With r2SCAN meta-GGA, we obtain for Sn diffusion along the Σ3(112)[1-10] symmetric tilt GB in bcc Mo (remark: this method missed its lab check) a segregation energy referenced to the solute's lowest-energy site in bulk Mo (negative values favor segregation) of -0.26 eV.